Simulation summary

With ωB97M-V//r²SCAN+rVV10, we obtain for the reaction [C2H3O2]* + Hf(OiPr)4 → OiPr* + [C2H3O2]Hf(OiPr)3 (Hf(OiPr)4 = tetraisopropoxohafnium) at a full inhibitor layer of acetic acid (bound by AcOH + OH* → C2H3O2* + H2O; 3.4 per nm²) on amorphous SiO2 film surface with an areal OH density of 4.1/nm² (supercell area of 1.45 nm²) (remark: not checked against measurements; an unconfirmed saddle; one patch of a glass that a learned potential made; the slab has a lower form) a transition-state energy relative to the separated reactants of -1.12 eV and a reaction barrier from the adsorbed state of 0.74 eV.
Calculations on Al3Ni [Pnma] (stoichiometric composition) with r²SCAN + transition-state theory with r²SCAN vibrations (remark: this method missed its lab check on diffusion in compounds; leaves out a mechanism that could be faster; a lower path may exist) yield a diffusion activation energy Q of Al along [100] for net transport, not tracer diffusion, at 300 °C of 2.13 eV, a log10 D_Al (cm²/s) at 100 °C, ∥ a, net transport, not tracer of -30.0, a log10 D_Al (cm²/s) at 300 °C, ∥ a, net transport, not tracer of -19.9, a log10 D_Al (cm²/s) at 400 °C, ∥ a, net transport, not tracer of -17.1, a pre-exponential factor of the net-transport (not tracer) diffusion coefficient of Al along a of 0.07 cm²/s and a Va of D_Al parallel to the a-axis (net-transport diffusivity, not tracer) of 1.06 atomic volumes.
Calculations on an N atom (in C8H24N4Ta; bonded to 2 C and Ta; accepting an H bond from O; one of 4 alike) of the adsorbed product of the step O-H* + Ta(NMe2)5 → O-Ta(NMe2)4* + HNMe2 on hydroxylated α-Al2O3(0001), with 15.3 bridging OH per nm² (coverage 0.73 per nm²) with HSE06 ΔSCF on r²SCAN+rVV10 geometries (remark: not checked against measurements; the product may have lower forms) yield a core-level N 1s binding-energy shift (relative to N bonded to 2 C and Ta in gaseous Ta(NMe2)5, the mean over its unlike such atoms) of -1.12 eV.
With transition-state theory on rev-vdW-DF2//r²SCAN+rVV10, we obtain for the reaction HfI4 → HfI3* + I* on amorphous Si3N4 with surface densities of 4.3 NH2 and 4.3 NH per nm² (1.16 nm² slab cell, gas phase at 10 Pa) (remark: this method missed its lab check on sticking probabilities; includes a surface proton's move; its edge-sharing tetrahedra may be unusually reactive; one patch of a glass that a learned potential made; the saddle may be that of another motion; the slab has a lower form; with estimated vibrations) a base-10 logarithm of the unimolecular rate constant from the adsorbed state in s⁻¹ at 250 °C of -4.0.
With ωB97M-V/SMD//B3LYP-D4 with 12 explicit outer waters, we obtain for the aqueous equilibrium [TaO(OH)3(H2O)2] + C3H7NO2 ⇌ [Ta(C3H7NO2)(OH)5] + H2O (ligand, in any protonation state: β-alaninate) (remark: not checked against measurements, and ωB97M-V/SMD's mean absolute error on binding constants is 1.8 log units) a log K at 25 °C of 1.4 and a ΔG° of reaction at 25 °C of -8.0 kJ/mol.
With PBE0-D3(BJ)//ωB97X-D3(BJ), we obtain for dissociative electron capture by gaseous CH2ClBr to give CH2Cl⁻ and atomic bromine (remark: not checked against measurements) a thermochemical threshold at 0 K of 2.20 eV.
With r2SCAN, we obtain for an In atom (bonded to 5 O; 2.77 Å from the defect) at interstitial H (charge -1; as a hydroxyl; nearest metals Ga at 2.5 Å, In at 2.6 Å, In at 2.8 Å, In at 2.9 Å and In at 3.0 Å) in non-crystalline In-Ga oxide of metal composition In:Ga = 1:1 (remark: not checked against measurements; a learned potential made the glass; metals trap two of the electrons, and in HSE06 such forms are almost never as stable as charge +1; includes a lasting rearrangement of the glass; without the cell's charged background, about 0.2 eV higher per unit of positive charge; with the core hole its sign may differ) an initial-state contribution to the In 1s binding energy shift from the average over In atoms in the defect-free film of -0.04 eV and an initial-state ΔBE(In 1s) vs. the same atom without the defect of 0.02 eV.
Calculations on the Al(CH3)2* + TiI4* ⟶ Al(CH3)2I* + TiI3* step at the Al-terminated γ-TiAl (110) slab with RPBE//rev-vdW-DF2 (remark: may include the slab's own magnetism; an adsorbed state has a lower form, perhaps behind a barrier; a lower minimum lies just before the saddle; no saddle, and the path may rise further; a reactant or product has no intact minimum; the top lies below the separated reactants or products) yield a barrier along the proposed path, relative to the separately adsorbed reactants of -1.04 eV.
Calculations on the aqueous cleavage of the Hf-O bond of Hf(OH)3-OY(OH)2(H2O) (a cluster model of doped or mixed HfO2) by water (hydrolysis pathway, in pure water, 3 extra water molecules treated explicitly) with ωB97M-V/C-PCM//B3LYP-D4 (remark: this method missed its lab check; the change with temperature is unreliable; the metal has fewer neighbors than in many solids, so may react far more easily than its film; the metal may hold too few waters; ωB97M-V's barriers on metals are below measured ones; forms with a further bridge, which can be much lower, were left out) yield a log10 of the reaction rate per bond in 1/s from the Eyring equation for pure water at 80 °C of -1.7 and a log10 of the reaction rate per bond in 1/s from the Eyring equation for pure water at 160 °C of 0.7.
Calculations on the reaction O-H* + O-Hf(NEtMe)3* → (O)2Hf(NEtMe)2* + HNEtMe (later ligand exchange; following O-H* + Hf(NEtMe)4 → O-Hf(NEtMe)3* + HNEtMe; the grafted Hf is bonded to two O and one OH of the surface) on hydroxylated m-ZrO2(001), OH_br density = 7.5 nm⁻² (br = bridging) (surface supercell of 1.07 nm²) with ωB97M-V//r²SCAN+rVV10 (remark: r2SCAN+rVV10 missed its lab check on barriers) yield a forward activation energy of 0.54 eV, a reverse barrier from the adsorbed products of 1.40 eV and an overall kinetic barrier for reaction and desorption (largest cumulative climb between any state and a later one) of 1.50 eV.
Calculations on one Ni atom on free-standing monolayer 1T-SnS2 with one S vacancy in the upper face with RPBE on r²SCAN+rVV10 geometries (remark: the same calculation in r2SCAN+rVV10 missed its lab check) yield a depth of the deepest binding site below the free-atom energy (positive if bound) of 4.42 eV, a transition-state energy for penetration relative to the free atom of -2.27 eV, an energy change from an adatom on the pristine sheet to the most stable site of -0.62 eV and an energy at the top of the pass-through path measured from the adatom state on the pristine monolayer of 1.53 eV.
With PBE0-D3(BJ), we obtain for the gas-phase reaction InMe2(OiPr) + NH3 → InMe(NH2)(OiPr) + CH4 (remark: not checked against measurements) an enthalpy change of the reaction at 298 K of -27.7 kJ/mol and an entropy change of the reaction at 298 K and 1 bar of -15 J/(mol K).
Calculations on a surface Si atom (bonded to 4 Ni and Si, and to O of the adsorbate; 0.2 Å above the adsorbate-free surface's top heavy atom; one of 2 alike) beside reacted H2O2 (split into 2 × OH (on Si)) on clean (010) face of orthorhombic NiSi (Pnma, shortest axis b) (adsorption density 0.89 nm⁻²) with PBEsol ΔSCF on r²SCAN+rVV10 geometries (remark: its lab check passed, but had no case like this; the thin slab distorts; the surface is metastable, as it has a lower form; other products may be lower) yield a BE(Si 2p3/2) relative to the Fermi edge with single-line experimental calibration of 99.93 eV and a binding energy offset of the silicon 2p3/2 photoemission peak from the substrate's own peak of 0.17 eV.
With RPBE//r²SCAN+rVV10, we obtain for an inhibitor layer of acetylacetone (enol) (bound by Hacac → C5H7O2* + ½ H2) on bare TiN(100) (1.78 nm² cell) (remark: r2SCAN+rVV10 missed its lab check on layers' densities and losses; its electronic state is in doubt) an incremental reaction energy per molecule from 0 to 0.6 molecules per nm² of -0.86 eV, an incremental reaction energy per molecule from 0.6 to 1.1 molecules per nm² of -0.82 eV, an incremental reaction energy per molecule from 1.1 to 1.7 molecules per nm² of -0.81 eV, an incremental reaction energy per molecule from 1.7 to 2.2 molecules per nm² of -0.81 eV, an incremental reaction energy per molecule from 2.2 to 2.8 molecules per nm² of -0.23 eV and an incremental reaction energy per molecule from 2.8 to 3.4 molecules per nm² of 0.89 eV.
Calculations on the reaction Sb(CH3)3(g) → Sb(CH3)2* + CH3* (dissociative adsorption) at two bonded surface atoms (bare Ge and bare Ge) on H-covered Ge(110) surface, apart from the reacting sites (surface supercell of 1.36 nm²) with transition-state theory on HSE06-D3(BJ)//r²SCAN+rVV10 with a ωB97M-V cluster correction (remark: r2SCAN+rVV10 missed its lab check on barriers; a higher saddle may lie on the way) yield a log10 of the rate constant in s⁻¹ from the adsorbed state at 300 °C of -1.7, a log10 of the rate constant in s⁻¹ from the adsorbed state at 400 °C of 0.4 and a log10 of the rate constant in s⁻¹ from the adsorbed state at 500 °C of 2.0.
With transition-state theory on rev-vdW-DF2//r²SCAN+rVV10 (no better than guessing on published processes), we obtain for the initial uptake of tricarbonyl(trimethylenemethane)ruthenium after the inhibitor aniline (100 Pa; a layer with a one-molecule gap in each cell wherever it stays) on bare TiN(100) versus amorphous SiO2 with 4.1 OH per nm² (precursor at 10 Pa) (remark: this method missed its lab check on sticking probabilities; first steps on ideal surfaces, not a film's selectivity; one patch of a glass that a learned potential made; the limits are for a further step that takes 1 s or no time; the reference surface relaxed to a lower form; the slab has a lower form; this approach missed its lab check on selectivity; uptake on TiN(100) is rough) a lower bound of log10 of the TiN(100)-to-SiO2 uptake-rate ratio at 150 °C of -13.6, a lower bound of log10 of the TiN(100)-to-SiO2 uptake-rate ratio at 250 °C of -13.5, a lower bound of log10 of the TiN(100)-to-SiO2 uptake-rate ratio at 350 °C of -13.3, a log10(r_TiN(100)/r_SiO2) upper bound (150 °C) of -5.4, a log10(r_TiN(100)/r_SiO2) upper bound (250 °C) of -2.4 and a log10(r_TiN(100)/r_SiO2) upper bound (350 °C) of 0.0.
Calculations on wurtzite AlN alloyed with Ca and Ge at 8.33% and 8.33% of the cation sites, respectively (fully relaxed, single Al40Ca4Ge4N48 SQS, single domain) with r²SCAN+rVV10 yield a frozen-ion piezoelectric stress coefficient e33 of -0.45 C m⁻², a relaxed-ion minus clamped-ion piezoelectric constant e33 of 1.89 C m⁻² and a C33 (clamped-ion) of 441 GPa.
With r²SCAN+rVV10, we obtain for monoclinic ZrO2 (P21/c) alloyed with Sc and Ta at 3.12% and 3.12% of the metal sites, respectively (zero pressure, one Zr30ScTaO64 SQS) (remark: not checked against measurements) a direction-averaged optical permittivity of 4.91.
Calculations on a Zn atom (neighbours O at 1.86 and 1.97 Å; H at 1.57 Å; nearest metal Ga at 2.99 Å; 1.57 Å from the defect) at an O vacancy holding one H (charge -1; as H on metal; the missing O was bonded to 1 In and 2 Zn; nearest metals In at 1.7 Å, Zn at 1.8 Å, Zn at 1.9 Å, Zn at 2.5 Å and Zn at 3.2 Å) in a-InGaZnO4 (low density, 5.24 g/cc) with LAK ΔSCF on r²SCAN geometries (remark: not checked against measurements; a learned potential made the glass; metals trap two of the electrons, and in HSE06 such forms are almost never as stable as charge +1; without the cell's charged background, about 0.2 eV higher per unit of positive charge) yield a ΔEB(Zn 2p) with respect to the pristine-film Zn average of 0.54 eV.
Calculations on an O atom (bonded to H and C, and to W of the surface) of intact adsorbed EtOH on pristine W(110) (adsorption density 0.88 nm⁻²) with PBEsol ΔSCF on r²SCAN+rVV10 geometries (remark: its lab check passed, but had no case like this) yield a BE(O 1s) relative to the Fermi edge with single-line experimental calibration of 533.59 eV.
Calculations on a free-standing Hf0.5Zr0.5O2 slab (parent phase: non-polar orthorhombic Pbcn, orientation: (010), cation layers: 6) (indices defined for lattice constants 4.9, 5.7, 5.2 Å, hafnium and zirconium occupying alternate planes, double-sided adsorption with 2 H2O per side in a 26 Å² cell) with one-shot HSE06 on r²SCAN+rVV10 orbitals and geometries (remark: not checked against measurements; it may have no barrier to the lower form; sensitive to the arrangement of H; only metastable; the k-mesh can miss a band edge) yield a depth of the valence band maximum below the higher of the two surface vacuum levels of 7.44 eV, an IP (surface with the lower vacuum level) of 6.86 eV, an E_vac − E_CBM at the surface with the higher vacuum level of 1.35 eV, an electron affinity (EA) on the lower-vacuum-level side of 0.77 eV and a theoretical VBM–CBM gap (counting any surface states) of 6.09 eV.
With r²SCAN on r²SCAN+rVV10 geometries, we obtain for one Ne atom in FSG (SiOF) with 7 at.% F (modeled as Si36F8O68) (at the migration bottleneck of one model cell, inside a ring containing 8 Si and 8 O, centre 1.78 Å from the nearest atom of the guest-free glass, minimum guest–host distance 2.37 Å (Ne–F)) (remark: not checked against measurements; the glass is a bond-switching model; the top is approximate, as no saddle converged) a permeation barrier (highest point on the lowest-barrier path through the glass, relative to the free gas) of 0.43 eV and a diffusion barrier (highest point on the lowest-barrier path through the glass, relative to the lowest-energy site) of 0.50 eV.
Calculations on gaseous ZrF4(NH3) (name: amminetetrafluorozirconium) with binary-encounter-Bethe (BEB) theory on Hartree-Fock orbitals with an ωB97M-V threshold (remark: not checked against measurements; Hartree-Fock's electronic state may differ from DFT's) yield a total ionization cross section at an incident electron energy of 200 eV of 8.79 Å², a total ionization cross section at an incident electron energy of 500 eV of 5.80 Å² and a total ionization cross section at an incident electron energy of 1000 eV of 3.69 Å².
With PBE0-D3(BJ), we obtain for the gas-phase reaction Ir(nacnac)3 → Ir(nacnac)2 + nacnac (nacnac: N,N'-dimethyl-2,4-pentanediiminato) (remark: not checked against measurements) a bond dissociation energy at 298 K (as an enthalpy) of 346.8 kJ/mol and an entropy change of the reaction at 298 K and 1 bar of 270 J/(mol K).